DFT results

1. baddeleyite-type hafnium dioxide, Fe replacing Hf (Fe_Hf), total magnetic moment 5 μB for q = -1 and 4 μB for q = -2: r2SCAN + one-dimensional multiphonon theory with HSE06 coupling (remark: depends on where the coupling is taken; such values missed their lab check badly, and real capture can be far faster) electron capture cross section by direct multiphonon emission at 300 K for the defect in charge state -1 1.3e-21 cm²
2. α-gallium(III) nitride, interstitial W (W_i), spin state with total moment 2 μB for defect charge +2 and 1 μB for defect charge +1, metastable form of the defect at charge +1: HISS + one-dimensional multiphonon theory with HSE06 coupling (remark: from an extrapolated curve; near or past the s-wave limit, so it only shows fast capture; such values missed their lab check badly, and real capture can be far faster) electron capture cross section by direct multiphonon emission at 300 K for the defect in charge state +2 1e-12 cm²